First-principles data

HgCd3S3Se (P3m1); PBEsol+SOC; calculated Eg^dir 0.270 eV
SnSi3O8 (Fmm2), at the lattice parameters of GeSi3O8; r2SCAN meta-GGA; electron band mass 1.03 m_e
MgZrTa2O8 (Cm), biaxial ε∥ = +2%, (001) plane; GGA-PBE; average volume per atom 13.4 A^3/atom
SnGeSeTe (Pm); r2SCAN+rVV10; unit cell dimension a 4.731 angstrom; lattice parameter b 4.104 angstrom; c 11.48 angstrom; crystallographic density Dx 5.931 g/cm3; average nearest-neighbor distance ⟨dNN⟩ 2.674 angstrom; lattice parameter β (conventional cell) 91.03 °